First-principles data

triclinic Cu$_2$Mn$_3$TiP$_6$O$_{24}$ in P1 / DFT-HSE06 / calculated direct gap E$_g$^dir: 2.20 eV
orthorhombic manganese aluminum oxide (Mn$_2$AlO$_4$) in Pnma / DFT-HSE06 / calculated direct gap E$_g$^dir: 1.87 eV